Calculated properties

[r²SCAN] an O vacancy holding one H in amorphous In-Ga-Zn oxide (In:Ga:Zn = 4:2:3), mean over sites (remark: a learned potential made the glass; not checked against measurements): reaction energy per H of filling the vacancy from H2 gas (negative if favourable) (charge 0 when empty and +1 when filled, Fermi level at the conduction band minimum) = -0.63 eV, reaction energy per H of filling the vacancy from H2 gas (negative if favourable) (charge +2 when empty and +1 when filled, Fermi level at the conduction band minimum) = -0.25 eV
[PBEsol on r2SCAN+rVV10 geometries] unsupported 6-cation-layer (001) slab cleaved from ferroelectric o-HfO2 (Pca21), polar axis c, 1×2 cell, with 2 × (OH⁻ added on the positive face and H⁺ added on the negative face), doped with 1 Nb for Hf and 1 N for O per 52 Å² cell, dopants in the middle layers (remark: not checked against measurements): solution energy (taking up monoclinic NbON and giving off monoclinic HfO2) = 0.551 eV per Nb
[RPBE//rev-vdW-DF2] Al(CH3)3Cl* → Al(CH3)2Cl* + CH3* reaction on aluminum-terminated γ-TiAl(110) (remark: this method puts whole depositions too far uphill): reaction energy (each species adsorbed separately) = -0.33 eV
[ωB97X-D3(BJ)] reactant adduct in the vapor-phase ligand-exchange step WO2Cl2 + BH3 → WH(O)2Cl + BH2Cl, 2S+1 = 1: W-Cl distance (bond that the reaction breaks) = 2.28 Å, W-Cl Mayer bond order (bond that the reaction breaks) = 1.12, B-H distance (bond that the reaction breaks) = 1.39 Å, B-H Mayer bond order (bond that the reaction breaks) = 0.42, W-H distance (bond that the reaction forms) = 1.84 Å, W-H Mayer bond order (bond that the reaction forms) = 0.52
[rev-vdW-DF2] Mo((CH3)3CN)2(N(CH3)2) adsorbed on Mo(110) (remark: this method missed its lab check): formation energy (against Mo(s), CH4(g), NH3(g) and H2(g)) = 4.25 eV
[scalar-relativistic r2SCAN] S–Ar pair (neutral atoms, isolated), most stable electronic state found: highest occupied orbital energy (0.45 Å apart) = -6.97 eV, highest occupied orbital energy (0.5 Å apart) = -5.80 eV, highest occupied orbital energy (0.6 Å apart) = -3.60 eV, highest occupied orbital energy (0.7 Å apart) = -3.76 eV, highest occupied orbital energy (0.8 Å apart) = -3.32 eV, highest occupied orbital energy (0.9 Å apart) = -3.75 eV
[r2SCAN-D4/SMD//B3LYP-D4] the aqueous cleavage of the Si-F bond of Si(SiH3)3-F (a cluster model of silicon after a halogen's etch) by OH⁻, no further explicit waters, etchant at 1 mol/L, associative path (remark: this method missed its lab check; no saddle was found, so a constrained structure stands in for it; with so few waters the separated reactants lie too high, so the etchant seems too reactive): Gibbs energy of the first transition state relative to the separated reactants (Si-O forms, 25 °C) = 17.8 kJ/mol
[RPBE//rev-vdW-DF2] RuCl2(CO)* on mixed Ru/Si-terminated RuSi(110) (CsCl structure) (remark: the same calculation in rev-vdW-DF2 missed its lab check): formation energy (against Ru(s), CH4(g), H2O(g), HCl(g) and H2(g)) = 1.14 eV
[r2SCAN+rVV10] La,Nb-codoped polar orthorhombic Hf0.5Zr0.5O2 (Pca2₁) with 12.5% La and 12.5% Nb on the cation sites, unstressed, a single quasi-random Hf12Zr12La4Nb4O64 supercell, uniform P reversal in which polar and spacer layers trade places: mean travel of the anions relative to the cations = 0.539 Å, effective charge of an anion over its travel = -1.97 e
[r2SCAN+rVV10] adsorbed InI3 on bare Cu(111), coverage 1.14 × 10¹⁴ cm⁻², molecular state (remark: this method missed its lab check; partly dissociated, with a bond stretched by over 18%; counts from the monomer, though the vapour can be largely dimers; at best metastable, as a reacted form is lower in r2SCAN+rVV10): adsorption energy (negative if bound) = -3.37 eV
[TASK on r2SCAN geometries] Si-site-doped SiGe (F-43m) with 7.3×10²⁰ Tl atoms per cm³ (3.12% of that sublattice), long-range-ordered alloy, regularly spaced neutral dopants, constrained to the pristine r2SCAN cell, no SO coupling (remark: the same calculation in HSE06 missed its lab check): optical effective mass (undoped host with as many holes in rigid bands) = 0.293 m_e, unscreened plasma energy (undoped host with as many holes in rigid bands) = 1.86 eV
[ωB97M-V without VV10//ωB97X-D3(BJ)] gaseous Ta(O)Me, name: methyloxotantalum (remark: spin-contaminated): dipole moment = 3.28 D